Calculated properties

Formula  Space group  Case  Theory  Computed VBM–CBM gap [eV]  experiment
La$_5$Mg$_6$Sr  -  (001) slab, about 8 Å thick ({110} on the underlying cubic axes), with Lu for the outermost La  HISS  0.00  -
tetragonal Cu$_3$Ni$_4$Ti (100)  No. 139  5.5 Å film  DFT-PBEsol  0.00  -
monoclinic Ga$_2$GeMgO$_6$ (100)  No. 15  8.3 Å film  GAM  2.67  -
orthorhombic Al$_2$GaNP$_2$  No. 44  -  DFT (r2SCAN)  0.85  -
In4GaTe3Se2  R3m  (010) surface, 6.3 Å film  hybrid DFT (HSE06)  0.00  -
tetragonal Nb$_8$W (110)  No. 139  13.8 Å film  hybrid DFT (HSE06)  0.00  -
molybdenum monophosphide  -  (110) slab, about 8 Å thick, with N for the outermost P  hybrid DFT (HSE06)  0.00  -
orthorhombic Ge$_2$Ni$_2$Pd$_4$Si (010)  No. 38  21.7 Å film  hybrid DFT (HSE06)  0.00  -
Pd4As  P-421c  -  WC  0.00  -
monoclinic Hf$_3$S$_2$Se$_6$Zr  No. 6  -  HSE06+D3  1.17  -
orthorhombic AlTa$_3$ (001)  No. 63  9.3 Å film  hybrid DFT (HSE06)  0.00  bulk AlTa3 (phase not stated): band gap 0 eV (metallic, no gap)
CaZnGa3  -  (100) film, about 8 Å thick, with Eu for the outermost Ca  hybrid DFT (HSE06)  0.00  -